Crystal & System & Theory & Widening of the opening (mean in-plane move of the nearest atoms away from the guest) [Å] \\
\hline
system of one H$_{2}$O molecule and an unsupported graphene layer with a naphthalene-like C10 unit cut out and each of the 8 rim atoms functionalized with one H & translocation transition state & r²SCAN+rVV10 & 0.07 \\